Computed values

formula & functional & result \\
\hline
P63/mmc La(0001) on a P42/nmc HfO2(101) substrate & r²SCAN+rVV10 & shortest distance across the interface 2.73 Å; interfacial dipole shift 0.604 eV \\
Pm-3m MgAu(110) on C2/c Y2SiO5(20-1) & r²SCAN+rVV10 & shortest distance across the interface 1.99 Å; interfacial dipole shift 0.966 eV \\
Pm-3m ScPt3(110) on a Fd-3m CoAl2O4(110) substrate, coincidence cell 2 & r²SCAN+rVV10 & shortest distance across the interface 1.93 Å; interfacial dipole shift -1.36 eV \\
Pnma Ni2Si(100) on a P4/nmm BaHBr(001) substrate & r²SCAN+rVV10 & shortest distance across the interface 2.34 Å; interfacial dipole shift 0.327 eV \\
I4/mcm Ta2Ni(110) on an I41/amd ZrSiO4(110) substrate & r²SCAN+rVV10 & shortest distance across the interface 2.07 Å; interfacial dipole shift -0.338 eV \\
Pm-3m AuZn(100) on a R-3m Sb2Te2Se(0001) substrate & r²SCAN+rVV10 & shortest distance across the interface 2.71 Å; interfacial dipole shift 0.246 eV \\
Cmcm TiSi2(010) on Pnma Mg2SiO4(100) & r²SCAN+rVV10 & shortest distance across the interface 2.17 Å; interfacial dipole shift 1.76 eV \\
P63/mmc MoS2(0001) on a P-43m Cu3NbS4(110) substrate & r²SCAN+rVV10 & shortest distance across the interface 2.20 Å \\
P63/mmc C(0001) on a P63/mmc MoTe2(0001) substrate & r²SCAN+rVV10 & shortest distance across the interface 3.67 Å; interfacial dipole shift -0.317 eV \\
Fm-3m Cu(100) on an Immm Rb2PtS2(001) substrate & r²SCAN+rVV10 & shortest distance across the interface 3.41 Å; interfacial dipole shift 2.78 eV \\
Pmmn Cu3Sn(100) on an I-42m Cu2CdGeTe4(110) substrate & r²SCAN+rVV10 & shortest distance across the interface 2.36 Å; interfacial dipole shift -0.222 eV \\
P63/mmc Hf(10-10) on a R3m Ga3PO7(11-20) substrate & r²SCAN+rVV10 & shortest distance across the interface 2.01 Å \\
P4/nmm TaMoN(001) on a F-43m TbNiSb(110) substrate & r²SCAN+rVV10 & shortest distance across the interface 1.92 Å; interfacial dipole shift -1.05 eV \\
P63/mmc C(0001) on I4/mmm KrF2(112) & r²SCAN+rVV10 & shortest distance across the interface 2.92 Å; interfacial dipole shift -1.83 eV \\
Pnma NiGe(001) on P2/c GdTaO4(001), fit 2 & r²SCAN+rVV10 & shortest distance across the interface 1.94 Å; interfacial dipole shift 0.709 eV \\
Fm-3m HfN(100) on a P21/m ZrSe3(001) substrate & r²SCAN+rVV10 & shortest distance across the interface 2.75 Å; interfacial dipole shift -2.67 eV \\
R32 Ni3S2(01-12) on a Pnma P2O5(100) substrate & r²SCAN+rVV10 & shortest distance across the interface 2.17 Å; interfacial dipole shift 0.986 eV \\
Fm-3m Ag(100) on Pnnm PtO2(110) & r²SCAN+rVV10 & shortest distance across the interface 2.25 Å; interfacial dipole shift -3.03 eV \\
C2/m NbTe2(20-1) on a P42/mnm MgF2(101) substrate & r²SCAN+rVV10 & shortest distance across the interface 3.10 Å; interfacial dipole shift -0.0783 eV \\
Fd-3m Si(111) on a P6322 BaAl2O4(0001) substrate & r²SCAN+rVV10 & shortest distance across the interface 1.75 Å \\
Pm-3m LaZn(110) on a Pnma Sr3SiO(100) substrate & r²SCAN+rVV10 & shortest distance across the interface 3.12 Å; interfacial dipole shift 1.08 eV \\
Fm-3m Au(100) on R-3m NaInSe2(10-14) & r²SCAN+rVV10 & shortest distance across the interface 2.77 Å; interfacial dipole shift 1.03 eV \\
Fm-3m CoSi2(110) on an I-42d AgAlSe2(101) substrate & r²SCAN+rVV10 & shortest distance across the interface 2.40 Å; interfacial dipole shift 0.280 eV \\
P213 RhSi(110) on a Fd-3m Si(110) substrate & r²SCAN+rVV10 & shortest distance across the interface 2.26 Å; interfacial dipole shift 0.0309 eV \\